First-principles data

Compound	Symmetry	Method	Bulk modulus [GPa]
Al₂GaP₃	P3m1	PBEsol	86